Computed values

Compound	Symmetry	System	Method	Nearest-neighbour Ni–B distance, charge state +2 [Å]	Nearest-neighbour Ni–B distance, charge state +1 [Å]	Nearest-neighbour Ni–B distance, charge state 0 [Å]	Nearest-neighbour Ni–B distance, charge state -3 [Å]
B₄C	Cm	Ni in an interstitial position	DD-RSH-CAM	2.03	2.00	1.98	1.93